crystal & case & functional & remark & etch product desorption energy [eV] \\
\hline
(0001) surface of cobalt with one adatom & reaction Co(acac)2* → Co(acac)2(g) at the added Co atom (originally bonded to 3 Co), surface unit cell of 1.31 nm² & r2SCAN+rVV10 & not checked against measurements; a state may be metastable; another spin state is close in energy; crowded by its periodic images & 3.36 \\
HfF$_4$(100) & reaction Hf(PMe3)2* + 4 F* → Hf vacancy + HfF4(PMe3)2(g) at a top Hf atom (originally bonded to 6 F), surface unit cell of 1.52 nm² & ωB97M-V//r2SCAN+rVV10 & not checked against measurements; a state may be metastable & 4.27 \\
CoCl$_2$(10$\bar{1}$4) & reaction Co(acac)* + Cl* → Co vacancy + CoCl(acac)(g) at a top Co atom (originally bonded to 5 Cl), surface unit cell of 1.49 nm² & HSE06-D3(BJ)//r2SCAN+rVV10 & not checked against measurements & 2.40 \\
amorphous Al2O3 with 7.2 F per nm² & reaction Al(Me2amd)2* + F* → Al vacancy + AlF(Me2amd)2(g) (Me2amd = N,N'-dimethylacetamidinate) at a top Al atom (originally bonded to 2 O and 2 F), 1.11 nm² cell & ωB97M-V//r2SCAN+rVV10 & not checked against measurements; crowded by its periodic images; one patch of a glass that a learned potential made; the surface is metastable, as it has a lower form & 3.21 \\